Simulation summary

r²SCAN predicts that L12 TiPt$_3$ (absolute temperature 300 K) has a median heat-carrier MFP of 9.3 nm, a median v$_g$ of heat-carrying phonons of 2.0 km s⁻¹ and a median phonon lifetime (heat-carrying modes) of 5.6 ps.

r²SCAN gives ZnPtF$_6$ (P$\bar{3}$1c) (absolute temperature 300 K) a median heat-carrier MFP of 24 nm, a median v$_g$ of heat-carrying phonons of 2.0 km s⁻¹ and a median phonon lifetime (heat-carrying modes) of 11 ps.

r2SCAN+rVV10 gives In$_2$AlSb$_3$ (I$\bar{4}$m2) (absolute temperature 600 K) a median heat-carrier MFP of 100 nm, a median v$_g$ of heat-carrying phonons of 1.9 km s⁻¹ and a median phonon lifetime (heat-carrying modes) of 47 ps.

r2SCAN+U gives cubic perovskite cesium manganese trifluoride (absolute temperature 300 K) a median heat-carrier MFP of 10 nm, a median v$_g$ of heat-carrying phonons of 2.3 km s⁻¹ and a median phonon lifetime (heat-carrying modes) of 4.8 ps.

r²SCAN gives Mg$_2$ZnP$_2$ (P3m1) (absolute temperature 300 K) a median heat-carrier MFP of 12 nm, a median v$_g$ of heat-carrying phonons of 3.1 km s⁻¹ and a median phonon lifetime (heat-carrying modes) of 3.8 ps.

r2SCAN+U predicts that FeAlTiO$_5$ (Cmc2$_1$) (absolute temperature 600 K) has a median heat-carrier MFP of 35 nm, a median v$_g$ of heat-carrying phonons of 4.4 km s⁻¹ and a median phonon lifetime (heat-carrying modes) of 5.1 ps.

r2SCAN+rVV10 predicts that Cs$_2$NaScP$_2$ (Ibam) (absolute temperature 600 K) has a median heat-carrier MFP of 7.3 nm, a median v$_g$ of heat-carrying phonons of 1.8 km s⁻¹ and a median phonon lifetime (heat-carrying modes) of 5.0 ps.

r²SCAN gives Rh$_2$Al$_9$ (P2$_1$/c) (absolute temperature 300 K) a median heat-carrier MFP of 24 nm, a median v$_g$ of heat-carrying phonons of 3.8 km s⁻¹ and a median phonon lifetime (heat-carrying modes) of 5.8 ps.

r²SCAN gives BiTiRuO$_6$ (P312) (absolute temperature 300 K) a median heat-carrier MFP of 7.2 nm, a median v$_g$ of heat-carrying phonons of 2.3 km s⁻¹ and a median phonon lifetime (heat-carrying modes) of 4.2 ps.

r2SCAN+rVV10 gives Cu2WSe4 (I-42m) (at 600 K) a median heat-carrier MFP of 24 nm, a median v$_g$ of heat-carrying phonons of 1.7 km s⁻¹ and a median phonon lifetime (heat-carrying modes) of 12 ps.

r²SCAN predicts that K$_3$Ca$_2$RuO$_6$ (C2/m) (absolute temperature 300 K) has a median heat-carrier MFP of 29 nm, a median v$_g$ of heat-carrying phonons of 3.3 km s⁻¹ and a median phonon lifetime (heat-carrying modes) of 8.9 ps.

r²SCAN gives Ca$_3$InP$_3$ (Pnma) (absolute temperature 600 K) a median heat-carrier MFP of 12 nm, a median v$_g$ of heat-carrying phonons of 2.6 km s⁻¹ and a median phonon lifetime (heat-carrying modes) of 4.0 ps.

r²SCAN gives AlVO4 (C2/m) (at 300 K) a median heat-carrier MFP of 57 nm, a median v$_g$ of heat-carrying phonons of 4.5 km s⁻¹ and a median phonon lifetime (heat-carrying modes) of 11 ps.

r2SCAN+rVV10 predicts that altaite (lead(II) telluride) (absolute temperature 300 K) has a median heat-carrier MFP of 5.0 nm, a median v$_g$ of heat-carrying phonons of 1.5 km s⁻¹ and a median phonon lifetime (heat-carrying modes) of 3.2 ps.

r2SCAN+rVV10 predicts that SrAl2Te4 (I422) (at 300 K) has a median heat-carrier MFP of 14 nm, a median v$_g$ of heat-carrying phonons of 1.7 km s⁻¹ and a median phonon lifetime (heat-carrying modes) of 9.9 ps.

r²SCAN predicts that Mg2MnIn3S8 (C2/m) (at 600 K) has a median heat-carrier MFP of 39 nm, a median v$_g$ of heat-carrying phonons of 2.9 km s⁻¹ and a median phonon lifetime (heat-carrying modes) of 11 ps.

r²SCAN predicts that barium aluminum tantalate (Fm$\bar{3}$m) (absolute temperature 600 K) has a median heat-carrier MFP of 20 nm, a median v$_g$ of heat-carrying phonons of 3.3 km s⁻¹ and a median phonon lifetime (heat-carrying modes) of 5.3 ps.

r2SCAN+U predicts that Mg$_3$MnO$_4$ (Pmmm) (absolute temperature 300 K) has a median heat-carrier MFP of 59 nm, a median v$_g$ of heat-carrying phonons of 5.2 km s⁻¹ and a median phonon lifetime (heat-carrying modes) of 12 ps.

r²SCAN predicts that V4Al23 (P63/mmc) (at 300 K) has a median heat-carrier MFP of 33 nm, a median v$_g$ of heat-carrying phonons of 4.2 km s⁻¹ and a median phonon lifetime (heat-carrying modes) of 5.6 ps.

r²SCAN gives ZnSiAsP (Cc) (absolute temperature 300 K) a median heat-carrier MFP of 380 nm, a median v$_g$ of heat-carrying phonons of 3.2 km s⁻¹ and a median phonon lifetime (heat-carrying modes) of 110 ps.

r²SCAN predicts that Ba$_6$Mg$_7$F$_{26}$ (Immm) (absolute temperature 300 K) has a median heat-carrier MFP of 1.3 nm, a median v$_g$ of heat-carrying phonons of 1.7 km s⁻¹ and a median phonon lifetime (heat-carrying modes) of 0.94 ps.

r2SCAN+rVV10 predicts that GaTeCl (Pnnm) (at 300 K) has a median heat-carrier MFP of 22 nm, a median v$_g$ of heat-carrying phonons of 1.6 km s⁻¹ and a median phonon lifetime (heat-carrying modes) of 12 ps.

r²SCAN predicts that Tb$_3$Cu$_3$Sb$_4$ (I$\bar{4}$3d) (absolute temperature 600 K) has a median heat-carrier MFP of 16 nm, a median v$_g$ of heat-carrying phonons of 2.2 km s⁻¹ and a median phonon lifetime (heat-carrying modes) of 5.6 ps.

r²SCAN predicts that silver metaborate (I$\bar{4}$2d) (absolute temperature 600 K) has a median heat-carrier MFP of 2.5 nm, a median v$_g$ of heat-carrying phonons of 3.3 km s⁻¹ and a median phonon lifetime (heat-carrying modes) of 1.8 ps.